First-principles data

Q: What does r2SCAN give for V11Mn8Al5 (C2/m)?
A: The B0 is 104 GPa.

Q: What does r2SCAN give for Sr3ZrO5 (Pnma, #62)?
A: The atomic volume is 16.1 Å³ per atom.

Task: estimate the the RPA on formation and cohesion (on r2SCAN's orbitals) result for CuHgF7 (C2/c, #15).
Answer: compound formation energy from RPA total energies -1.00 eV per atom and cohesive energy E_coh from ACFDT-RPA 1.97 eV per atom

Task: estimate the r2SCAN+rVV10 result for Ag3RuCl6 (R-3m, #166).
Answer: computed E_gap 0.67 eV